Calculations on PdNiAu₆ [I4/mmm, #139] ((001)-plane biaxial strain: +2%, cell clamped out of plane) with r²SCAN yield a ⟨dNN⟩ of 2.811 angstrom, a shortest Au–X distance (X in the first shell) of 2.766 angstrom and a longest center-to-vertex distance in the Au coordination polyhedron of 2.962 angstrom.

Calculations on W₃S₂Se₂Te₂ [P3m1, #156] (at p = 0.5 GPa) with evGW@r²SCAN yield a computed band gap Eg of 1.09 eV.

Calculations on Mg₄Rh₂PtAu [R3̄m, #166] (-0.5% isotropic strain within the (0001) plane) with MS0 yield a density of states within about 0.2 eV of the Fermi energy of 0.144 states/eV per atom.

With SevenNet-0 (machine-learned potential), we obtain for Mg6Pd2AlGa [Pmm2] (-1% uniaxial strain along [010]) (remark: doubtful: it relaxed to a cell whose proportions differ from the given one's by over 8%) a V/N of 19.4 Å^3/atom.